Simulation summary

crystal  symmetry  case  theory  remark  density of states within about 0.4 eV of the Fermi level [states/eV per atom]
FeKO3  R-3m, #166  -  DFT-PBEsol  -  0.381
Cu3SbSe4  I-42m  Pd substituting for Sb, 1 in 4  DFT-HSE06  -  0.186
Ti2W4CN5  P3m1  -  DFT-HSE06  -  0.311
IrRh6Zn  P4/mmm, #123  Cu_Rh defect (next to 4 Ir and 8 Rh), 1 in 24  r2SCAN+SOC  -  0.960
B8 aluminum arsenide  -  bismuth replacing aluminum, doped with 12.5% bismuth  SCAN  -  0.198
GeIr4La2Sn3  P-4m2, #115  -  r2SCAN+SOC  -  0.512
La8Ge5Bi  I-4  neutral La vacancy (10-fold site), 28-atom cell  r2SCAN+SOC  doubtful: the average over energy may be far from the value at the Fermi level itself, and can even change the other way  0.489
post-perovskite calcium iridate  -  Al_Ir defect, 1 in 6  r2SCAN+SOC  -  0.409
CsCu4Se3  P4/mmm  neutral Se vacancy (4-fold site), 32-atom cell  DFT-PBEsol  -  0.398
AlGaNi8Sb2Zr4  C2/m, #12  -  HISS  -  0.364
Al2GaN2P  P3m1, #156  -  DFT (LDA)  -  0.087
InNi6Ta  P4/mmm, #123  neutral v_Ni defect (next to 4 In and 8 Ni), 32-atom cell  DFT-PBEsol  doubtful: the average over energy may be far from the value at the Fermi level itself, and can even change the other way  0.458